DFT results

Formula	System	Functional	Remark	Bader charge of the kicked Si (before the kick) [e]	Mean Bader charge of the Ge bonded to it (before the kick) [e]	Mean Bader charge of the Si bonded to it (before the kick) [e]
H/Si0.5Ge0.5(100)-(2×1) at a coverage of 1 H per dimer atom	recoil ejection of Si from the surface, kick along the outward normal to the Si atom, which has 3 Si-Ge and 1 Si-Si bonds to the surface and lies 2.69 Å below the highest atom, 1.22 nm² cell at 0 K	r2SCAN meta-GGA	Bader's method divides the host's own bonds unreliably	0.30	-0.13	0.66